According to DFT (r2SCAN), Al_Si at the coincidence interface of tetragonal WSi2(110) with 3C-SiC(111) terminated by Si (interfacial solute density of one atom per 0.71 nm², 4:9 surface cells in coincidence at 0.2°, SiC side strained by -1.7% and -2.5%) (remark: not checked against measurements; an idealized interface, with no sites tried inside the SiC; includes a transfer of charge that parted faces wouldn't have) has a free-surface segregation energy from a substitutional site in bulk WSi2 (negative if bound) (solute on the SiC fracture surface) of 0.12 eV.